Calculated properties

PbGeTe2 (No. 6) was studied in r2SCAN+rVV10, where its enthalpy of formation equals -0.2 eV/atom. Within r2SCAN+rVV10, NaBS2 (No. 167) is found to have an enthalpy of formation of -0.9 eV/atom. Within DFT (r2SCAN), Hf2NbSn (No. 63) is found to have an enthalpy of formation of -0.3 eV/atom. Mg2InSbN4 (No. 31) was studied in r2SCAN+rVV10, where its enthalpy of formation equals -0.5 eV/atom. Within DFT (r2SCAN), ScMo2O6 (P42/mnm) is found to have an enthalpy of formation of -2.6 eV/atom. perovskite TlCrO3 was studied in r2SCAN+U+rVV10, where its enthalpy of formation equals -1.6 eV/atom. Within DFT (r2SCAN), KCuZrS3 (No. 63) is found to have an enthalpy of formation of -1.5 eV/atom. Within DFT (r2SCAN), Mg4Ag3 (I4/mmm) is found to have an enthalpy of formation of -0.2 eV/atom. Li2Au6Ga (No. 136) was studied in DFT (r2SCAN), where its enthalpy of formation equals -0.4 eV/atom. olivine-type Mn2SiS4 (No. 62) was studied in DFT (r2SCAN), where its enthalpy of formation equals -1.0 eV/atom. Within DFT (r2SCAN), AlB2-type YbSi2 is found to have an enthalpy of formation of -0.5 eV/atom. Within r2SCAN+rVV10, Ca2ZnSe3 (Cc) is found to have an enthalpy of formation of -1.7 eV/atom.